Simulation summary

compound, space group, system, functional, remark, calculated band gap [eV]
Cu3Ge, No. 221, -, DFT-r2SCAN, -, 0.0
HfTeH2, No. 166, -, r2SCAN+rVV10, -, 0.2
V2MoO8, Cmm2, -1.5% uniaxial strain along [010], evGW0@r2SCAN, -, 2.6
V2MgO6, No. 12, -, DFT-HSE06, doubtful: a label or description may not fit the structure that was computed, 4.1
Hf2Sn, Cmmm, -, HISS+SOC, -, 0.0
ordered In1.5Al0.5Se3, No. 146, -, DFT-HSE06, -, 0.5
Pt2TiS3Se3, No. 156, -, vdW-DF, -, 0.0
ordered Hf0.5Zr0.5O2, No. 115, under +4.5% shear between [001] and [110], GLLB-SC, -, 7.4